Calculations on Au2InSb (space group P-6m2) with r²SCAN yield a L* value of 89, a redness (a*) of -3, a CIE b* of 5 and a C* (CIELAB color) of 6.
With r²SCAN, we obtain for ErCuGe (space group P63mc) a bulk modulus of 100 GPa.